formula, system, theory, remark, total electron ionization (EI) cross-section maximum [Å²]
gaseous Si(SiH3)Cl, name: chloro(silyl)silicon, binary-encounter-Bethe (BEB) theory on G0W0 levels//ωB97X-D3(BJ), this method missed its lab check, 12.2
gaseous InMe2(CH2SiMe3), name: dimethyl(trimethylsilylmethyl)indium, binary-encounter-Bethe (BEB) theory on G0W0 levels//ωB97X-D3(BJ), this method missed its lab check, 27.7